In experiments on Mn3Si (Fm-3m), the ordered moment is 0.19 μB (D0_3, for Mn, 4.2 K, B/D sites). According to PW91, Mn3Si [Fm-3m, no. 225] (remark: doubtful) has an electronic density of states near the Fermi level (within about 0.4 eV) of 0.820 states/eV per atom, a spin polarization near the Fermi level of 71.04 % and a highest spin moment of any atom of 2.206 μ_B.